Simulation summary

| compound | space group | system | theory | remark | result | measured |
|---|---|---|---|---|---|---|
| Zr2Se3 | C2/m, #12 | - | r²SCAN+rVV10 | - | energy of formation -1.59 eV per atom | - |
| monoclinic bismuth iron molybdate | - | - | r²SCAN+U | - | density 7.11 g/cm³; energy above competing phases -4 meV/atom | Bi3FeMo2O12 (phase not stated): density = 7.16 g/cm³ (monoclinic, Fe and Mo ordered, powder X-ray diffraction) |
| TiTa3C2N2 | R-3m | - | r²SCAN | - | resistivity at 300 K 38.1 μΩ cm | - |
| LaRh2Be3 | P6/mmm | - | LDA | - | net moment 0.00 μB per atom | - |
| MgLiO | P-3m1, #164 | (0001) face | r²SCAN | - | surface energy 0.35 J/m² | - |
| PdCu2O4 | I4_1/a, #88 | - | r²SCAN+U | the magnetic order is undecided | net moment 0.05 μB per atom | - |
| NiHf3Ge3 | C2/m, #12 | (113) face, no spin | r²SCAN | - | work function 4.45 eV | - |
| TlRb2P7 | P1, #1 | (001) face | r²SCAN+rVV10 | perhaps lowered by a distortion | surface energy 0.38 J/m² | - |
| Co3CuN | Pm-3m | - | OFR2 | - | energy of formation 0.00 eV per atom | - |
| ScV3O9 | C2/c | - | r²SCAN | - | electronic permittivity by r2SCAN 3.78 | - |
| ScYTe2 | Pmma, #51 | - | r²SCAN | - | spin polarisation of the current, negative for the minority spin 0.00 %; lowest plasma frequency of any direction 2.52 eV; highest plasma frequency of any direction 3.53 eV; resistivity times mean free path 22.5 10⁻¹⁶ Ω m²; resistivity times mean free path, along the best axis 15.0 10⁻¹⁶ Ω m²; resistivity times mean free path, along the worst axis 31.9 10⁻¹⁶ Ω m² | - |
| PoTe | Fm-3m, #225 | - | r²SCAN+rVV10 | - | volume 34.2 Å³ per atom | - |
| In3AsSe6 | P-1, #2 | - | AMSET without the carriers' screening of phonons (r²SCAN's bands fitted to HSE06's, with spin-orbit coupling) | - | mobility of electrons at 600 K by AMSET 34 cm²/(V s); peak power factor with electrons at 600 K by AMSET 7.1 μW/(cm K²); Seebeck coefficient with 10¹⁹ electrons per cm³ at 600 K by AMSET -293 μV/K; peak figure of merit with electrons at 600 K for an assumed lattice 0.32; mobility of electrons at 600 K by AMSET along the second-best axis 34 cm²/(V s); rate at which polar phonons scatter electrons in the pure crystal at 600 K 145.5 per ps | - |
| Al6Zn2Co | I4/mmm, #139 | spin-orbit: if heavy | r²SCAN | - | resistivity at 300 K of a square wire 8 nm wide in r2SCAN, with any correction for spin-orbit coupling 20.8 μΩ cm | - |
| BiZn(OH)Te2·3H2O | Cm, #8 | - | HSE06 with spin-orbit coupling | - | share of the conduction edge's spins on one axis in HSE06 57 %; spin splitting at the conduction edge in HSE06 76 meV; band gap with spin-orbit coupling in HSE06 0.71 eV; spin splitting at the valence edge in HSE06 192 meV; linear coefficient of the conduction edge's spin splitting in HSE06 1.33 eV Å; overall share of the conduction edge's spins on one axis in HSE06 57 % | - |
| Mg18LuLiSe16S4 | P4/m, #83 | - | HSE | - | theoretical band gap 2.72 eV | - |